Calculated properties

ilmenite-type zinc metastannate was studied in DFT-HSE06, where its V/N equals 11.4 Å^3/atom.
Within WC, Ni substituting for Al in cubic Al2CMo3 (space group #213) (1 out of 8) (remark: doubtful: it includes the strain energy of another functional's geometry) is found to have a substitution energy E_sub of -0.77 eV.
monoclinic Mo5Nb5W2 (space group #12) was studied in DFT-r2SCAN, where its lattice constant a equals 9.639 angstrom, its lattice parameter b equals 4.534 angstrom and its unit-cell parameter c equals 9.642 angstrom.
Within DFT-PBEsol, a neutral Cs interstitial in Cs2KMoF6 (space group Fm-3m) (30-atom cell) is found to have a net spin magnetisation per cell of 8 μB and a maximum site-projected spin moment of 1.860 μB.